Calculated properties

Calculations on Al<sub>2</sub>GaInO<sub>6</sub> in Cm, monoclinic ((001)-plane biaxial strain: +1%) with DFT-LDA yield a maximum distance from O to its first-shell neighbors of 2.059 Å and an ε<sub>⊥</sub> (normal to the (001) plane) of -0.924 %.